gaseous Zr(OtBu)3⁺, singlet, cation of: tris(tert-butoxo)zirconium by ωB97X-D3(BJ) -> Hirshfeld charge on Zr 1.11 e, Hirshfeld charge on each tert-butoxo ligand -0.04 e
gaseous ZrCp(NMe2)2⁺, singlet, cation of: (cyclopentadienyl)bis(dimethylamido)zirconium by ωB97X-D3(BJ) -> Hirshfeld charge on Zr 0.77 e, sum of Hirshfeld atomic charges over the C5H5 ligand 0.17 e, minimum Hirshfeld charge of any NMe2 ligand -0.01 e, maximum Hirshfeld group charge q(NMe2) of an individual dimethylamido ligand 0.07 e
gaseous ZrMeCl3⁻, doublet, anion of: trichloro(methyl)zirconium by ωB97X-D3(BJ) -> Hirshfeld charge on Zr 0.37 e, q$_{Hirshfeld}$(CH₃) -0.32 e, charge on each chlorine atom by Hirshfeld partitioning -0.34 e, Hirshfeld spin on Zr 0.84, spin population on the CH₃ ligand from Hirshfeld analysis 0.04, Hirshfeld ρ$_{s}$ per Cl atom 0.04
gaseous Zr(OtBu), name: (tert-butoxo)zirconium by ωB97X-D3(BJ) -> Hirshfeld charge on Zr 0.12 e, t-butoxide ligand charge (Hirshfeld) -0.12 e, Hirshfeld spin on Zr 1.00, Hirshfeld spin on the OC(CH3)3 fragment 0.00
gaseous ZrCl(NMe2)2⁺, singlet, cation of: chlorobis(dimethylamido)zirconium by ωB97X-D3(BJ) -> Hirshfeld charge on Zr 0.97 e, Hirshfeld charge on Cl -0.16 e, net charge on each dimethylamido ligand from Hirshfeld population analysis 0.09 e
gaseous ZrCp(NH2)⁺, doublet, cation of: amido(cyclopentadienyl)zirconium by ωB97X-D3(BJ) -> Hirshfeld charge on Zr 0.91 e, sum of Hirshfeld atomic charges over the C5H5 ligand 0.19 e, q$_{Hirshfeld}$(NH2 ligand) -0.11 e, Hirshfeld spin on Zr 0.87, Hirshfeld α − β electron population of the cyclopentadienyl ligand 0.12, Hirshfeld spin on NH2 0.01
gaseous Zr(SiH3)(OMe)3⁻, doublet, anion of: trimethoxo(silyl)zirconium by ωB97X-D3(BJ) -> Hirshfeld charge on Zr 0.47 e, net charge on the silyl ligand from Hirshfeld analysis -0.46 e, minimum q$_{Hirshfeld}$ among the OMe ligands -0.36 e, highest Hirshfeld charge on a methoxy ligand -0.33 e, Hirshfeld spin on Zr 0.80, sum of Hirshfeld atomic spin populations over the silyl ligand 0.10
gaseous ZrEtCl⁺, doublet, cation of: chloro(ethyl)zirconium by ωB97X-D3(BJ) -> Hirshfeld charge on Zr 0.95 e, Hirshfeld charge of the ethyl ligand 0.14 e, Hirshfeld charge on Cl -0.09 e, Hirshfeld spin on Zr 0.94, Hirshfeld ρ$_{spin}$(C₂H₅) 0.04, Hirshfeld spin on Cl 0.02
gaseous ZrCl4(SMe2)⁺, doublet, in loosely held pieces, cation of: tetrachloro(dimethyl sulfide)zirconium by ωB97X-D3(BJ) -> Hirshfeld charge on Zr 0.66 e, least positive Hirshfeld charge at a single Cl center -0.14 e, most positive Hirshfeld charge on a single Cl atom -0.10 e, Hirshfeld spin on Zr 0.01, lowest Hirshfeld spin population among the chlorine atoms 0.00, highest Hirshfeld-partitioned spin population at a single Cl center 0.10
gaseous ZrCl3(OSiH3)⁻, doublet, anion of: trichloro(siloxo)zirconium by ωB97X-D3(BJ) -> Hirshfeld charge on Zr 0.43 e, charge on each chlorine atom by Hirshfeld partitioning -0.35 e, Hirshfeld charge on the siloxo ligand -0.38 e, Hirshfeld spin on Zr 0.84, Hirshfeld ρ$_{s}$ per Cl atom 0.04, Hirshfeld spin population on the siloxo ligand 0.04
gaseous Zr(NH2)2(NMe2)⁺, singlet, cation of: diamido(dimethylamido)zirconium by ωB97X-D3(BJ) -> Hirshfeld charge on Zr 1.05 e, q$_{Hirshfeld}$ per amido ligand -0.07 e, Hirshfeld charge on the NMe2 ligand 0.09 e
gaseous ZrF2(NH2)⁻, singlet, anion of: amidodifluorozirconium by ωB97X-D3(BJ) -> Hirshfeld charge on Zr 0.00 e, charge on each fluorine atom by Hirshfeld partitioning -0.35 e, q$_{Hirshfeld}$(NH2 ligand) -0.30 e
gaseous ZrCl⁺, triplet, cation of: zirconium monochloride by ωB97X-D3(BJ) -> Hirshfeld charge on Zr 1.04 e, Hirshfeld charge on Cl -0.04 e, Hirshfeld spin on Zr 1.98, Hirshfeld spin on Cl 0.03
gaseous Zr(NH2)(NMe2)2⁺, singlet, cation of: amidobis(dimethylamido)zirconium by ωB97X-D3(BJ) -> Hirshfeld charge on Zr 0.99 e, q$_{Hirshfeld}$(NH2 ligand) -0.10 e, net charge on each dimethylamido ligand from Hirshfeld population analysis 0.05 e
gaseous Zr(NCO)4⁺, doublet, cation of: tetrakis(isocyanato)zirconium by ωB97X-D3(BJ) -> Hirshfeld charge on Zr 1.07 e, least positive Hirshfeld charge on one isocyanato ligand -0.12 e, most positive Hirshfeld charge on one isocyanato ligand 0.09 e, Hirshfeld spin on Zr -0.03, lowest Hirshfeld spin population on one isocyanato ligand 0.00, highest Hirshfeld spin population on one isocyanato ligand 0.52
gaseous ZrEt⁻, triplet, anion of: ethylzirconium by ωB97X-D3(BJ) -> Hirshfeld charge on Zr -0.56 e, Hirshfeld charge of the ethyl ligand -0.44 e, Hirshfeld spin on Zr 1.94, Hirshfeld ρ$_{spin}$(C₂H₅) 0.06
gaseous Zr(MeCp)2Me⁻, singlet, anion of: methylbis(methylcyclopentadienyl)zirconium by ωB97X-D3(BJ) (remark: a ground state's spin is unsure) -> Hirshfeld charge on Zr 0.28 e, Hirshfeld charge on each methylcyclopentadienyl ligand -0.46 e, q$_{Hirshfeld}$(CH₃) -0.36 e
gaseous ZrCp2Me2⁺, doublet, cation of: bis(cyclopentadienyl)dimethylzirconium by ωB97X-D3(BJ) -> Hirshfeld charge on Zr 0.55 e, least positive Hirshfeld charge on one cyclopentadienyl ligand 0.17 e, most positive Hirshfeld charge on one cyclopentadienyl ligand 0.18 e, least positive Hirshfeld charge on one methyl ligand -0.16 e, highest signed partial charge on one Me ligand (Hirshfeld partitioning) 0.26 e, Hirshfeld spin on Zr 0.13
gaseous ZrCl3(NCO)⁻, doublet, anion of: trichloro(isocyanato)zirconium by ωB97X-D3(BJ) -> Hirshfeld charge on Zr 0.45 e, charge on each chlorine atom by Hirshfeld partitioning -0.33 e, Hirshfeld charge on the isocyanato ligand -0.46 e, Hirshfeld spin on Zr 0.82, Hirshfeld ρ$_{s}$ per Cl atom 0.04, Hirshfeld spin population on the isocyanato ligand 0.06
gaseous ZrH3⁺, singlet, cation of: zirconium trihydride by ωB97X-D3(BJ) -> Hirshfeld charge on Zr 1.29 e, charge on each hydrogen atom by Hirshfeld partitioning -0.10 e
gaseous ZrCl2(OH), name: dichloro(hydroxo)zirconium by ωB97X-D3(BJ) -> Hirshfeld charge on Zr 0.62 e, charge on each chlorine atom by Hirshfeld partitioning -0.23 e, Hirshfeld charge of the hydroxo ligand -0.17 e, Hirshfeld spin on Zr 0.96, Hirshfeld ρ$_{s}$ per Cl atom 0.01, unpaired spin population on the hydroxyl ligand from Hirshfeld analysis 0.01
gaseous ZrCpMe3⁻, doublet, anion of: (cyclopentadienyl)trimethylzirconium by ωB97X-D3(BJ) -> Hirshfeld charge on Zr 0.44 e, sum of Hirshfeld atomic charges over the C5H5 ligand -0.36 e, least positive Hirshfeld charge on one methyl ligand -0.38 e, highest signed partial charge on one Me ligand (Hirshfeld partitioning) -0.35 e, Hirshfeld spin on Zr 0.69, Hirshfeld α − β electron population of the cyclopentadienyl ligand 0.20
gaseous Zr(GeH3)Cl3⁻, doublet, anion of: trichloro(germyl)zirconium by ωB97X-D3(BJ) -> Hirshfeld charge on Zr 0.32 e, Hirshfeld charge on the germyl ligand -0.38 e, least positive Hirshfeld charge at a single Cl center -0.33 e, most positive Hirshfeld charge on a single Cl atom -0.30 e, Hirshfeld spin on Zr 0.82, Hirshfeld spin population on the germyl ligand 0.07
gaseous Zr(NEtMe)4, name: tetrakis(ethylmethylamido)zirconium (TEMAZ) by ωB97X-D3(BJ) -> Hirshfeld charge on Zr 0.64 e, least positive Hirshfeld charge on one ethylmethylamido ligand -0.17 e, most positive Hirshfeld charge on one ethylmethylamido ligand -0.15 e
gaseous ZrCl2(OH)2⁻, doublet, anion of: dichlorodihydroxozirconium by ωB97X-D3(BJ) -> Hirshfeld charge on Zr 0.40 e, charge on each chlorine atom by Hirshfeld partitioning -0.41 e, Hirshfeld charge per hydroxo ligand -0.29 e, Hirshfeld spin on Zr 0.87, Hirshfeld ρ$_{s}$ per Cl atom 0.04, spin population on each coordinated hydroxide from Hirshfeld analysis 0.02
gaseous ZrMe3, name: trimethylzirconium by ωB97X-D3(BJ) -> Hirshfeld charge on Zr 0.62 e, Hirshfeld group charge of each methyl ligand -0.21 e, Hirshfeld spin on Zr 0.94, spin population (Hirshfeld) of each Me ligand 0.02
gaseous ZrF3(OH)⁺, doublet, cation of: trifluoro(hydroxo)zirconium by ωB97X-D3(BJ) -> Hirshfeld charge on Zr 1.25 e, charge on each fluorine atom by Hirshfeld partitioning -0.20 e, Hirshfeld charge of the hydroxo ligand 0.35 e, Hirshfeld spin on Zr 0.03, Hirshfeld ρ$_{s}$ per F atom 0.00, unpaired spin population on the hydroxyl ligand from Hirshfeld analysis 0.96
gaseous ZrCl3(NH2)⁻, doublet, anion of: amidotrichlorozirconium by ωB97X-D3(BJ) -> Hirshfeld charge on Zr 0.37 e, charge on each chlorine atom by Hirshfeld partitioning -0.36 e, q$_{Hirshfeld}$(NH2 ligand) -0.27 e, Hirshfeld spin on Zr 0.83, Hirshfeld ρ$_{s}$ per Cl atom 0.04, Hirshfeld spin on NH2 0.04
gaseous ZrOBr2⁺, doublet, cation of: dibromooxozirconium by ωB97X-D3(BJ) -> Hirshfeld charge on Zr 1.09 e, Hirshfeld charge on O -0.34 e, charge on each bromine atom by Hirshfeld partitioning 0.13 e, Hirshfeld spin on Zr 0.00, Hirshfeld spin on O 0.00, Hirshfeld ρ$_{s}$ per Br atom 0.50
gaseous ZrCp(NMe2)3, name: (cyclopentadienyl)tris(dimethylamido)zirconium by ωB97X-D3(BJ) -> Hirshfeld charge on Zr 0.59 e, sum of Hirshfeld atomic charges over the C5H5 ligand -0.06 e, minimum Hirshfeld charge of any NMe2 ligand -0.20 e, maximum Hirshfeld group charge q(NMe2) of an individual dimethylamido ligand -0.16 e
gaseous ZrCpCl3⁺, doublet, cation of: trichloro(cyclopentadienyl)zirconium by ωB97X-D3(BJ) -> Hirshfeld charge on Zr 0.60 e, sum of Hirshfeld atomic charges over the C5H5 ligand 0.68 e, least positive Hirshfeld charge at a single Cl center -0.10 e, most positive Hirshfeld charge on a single Cl atom -0.07 e, Hirshfeld spin on Zr 0.05, Hirshfeld α − β electron population of the cyclopentadienyl ligand 0.81
gaseous Zr(NEtMe)3⁺, singlet, rearranged, cation of: tris(ethylmethylamido)zirconium by ωB97X-D3(BJ) -> Hirshfeld charge on Zr 0.68 e